r²SCAN+rVV10 gives a surface Zr atom (bonded to 6 O, and to O of the adsorbate; 1.7 Å below the adsorbate-free surface's top heavy atom; one of 2 alike) beside the adsorbed product of the step OH* + CF3COOH → O2CCF3* + H2O on hydroxylated m-ZrO2(-111) at a bridging OH coverage of 4.5 nm⁻² (adsorbate coverage of 0.75 per nm²) (remark: the product may have lower forms) a shortest Zr–O bond of 2.07 Å, a length of the longest zirconium–oxygen bond of 2.23 Å and a substrate–adsorbate bond distance d(Zr–O) of 2.27 Å.